[r²SCAN] amorphous InGaZnO4 of low density (5.24 g/cm³), Zn atom (bonded to 4 O; 1.93 Å from the defect) at an O vacancy (charge 0; the missing O was bonded to 2 Ga and 1 Zn; nearest metals Ga at 1.5 Å, Ga at 1.6 Å, Zn at 1.9 Å, Zn at 3.1 Å and Ga at 3.7 Å) (remark: such values missed their lab check; a learned potential made the glass): C_Q(⁶⁷Zn) = -20.5 MHz, asymmetry ηQ of the quadrupole coupling tensor = 0.18